{"formula": "rhombohedral CaBi₆S₄", "sg": "R3̄m", "xc": "DFT-r2SCAN", "net moment [μB/atom]": 0.0}
{"formula": "trigonal Al₂Ti₃Si₂O₁₃", "sg": "P31m", "xc": "DFT-r2SCAN", "net moment [μB/atom]": 0.0}
{"formula": "Al6Sb4Te3", "sg": "Cc", "xc": "r2SCAN+rVV10", "net moment [μB/atom]": 0.0}
{"formula": "tetragonal MgRu₂B₂", "sg": "P4/mbm", "xc": "DFT-PBEsol", "net moment [μB/atom]": 0.0}